First-principles data

evGW0@r2SCAN gives orthorhombic Ag2HgSiS4 (Pmn21, no. 31) ((001) plane strained biaxially by -3%) a calculated smallest direct gap of 1.653 eV and a median energy of optical transitions of 6.512 eV. WC predicts that CsCl-type MnPd ((111) plane strained biaxially by -1%) (remark: not the ground state) has a DOS near EF (about ±0.2 eV) of 0.589 states/eV per atom, a near-EF spin polarization of -55.48 %, a largest atomic spin magnetic moment of 3.763 Bohr magnetons, a strain energy of 3.114 meV/atom and an average in-plane stress (tensile positive) of -3.204 GPa. When unstrained MnPd (CuAuI type, P4/mmm) is measured, the ordered moment is 4.4 μB (for Mn, 298 K, neutron diffraction).